{"formula": "2H-NbS2", "xc": "BEEF-vdW", "mean density of states in a window of roughly ±0.4 eV centred on E_F [states/eV per atom]": 0.733}